DFT results

rev-vdW-DF2 gives PtSnTe₃S in #156 (under uniaxial strain of +1% in the [11-20] direction) a volume of 26.8 Å³ per atom. rSCAN predicts that MgZn₂S₃ in #156 has a volume of 20.5 Å³ per atom. GGA-PBEsol gives HfZrMoN₃ in #187 a volume of 11.0 Å³ per atom. GGA-PBEsol gives Nb₄Co₃Ir₅ in #10 a volume of 14.4 Å³ per atom. r²SCAN predicts that TaAgAl₂ in #123 has a volume of 16.4 Å³ per atom. HSEsol gives SnSi₆C in #111 (under biaxial strain of -1.2% in the (001) plane) a volume of 18.0 Å³ per atom. mBEEF predicts that ScPd5P in P4/mmm has a volume of 15.2 Å³ per atom. rev-vdW-DF2 predicts that Ti₂NbN₃ in #71 has a volume of 10.0 Å³ per atom.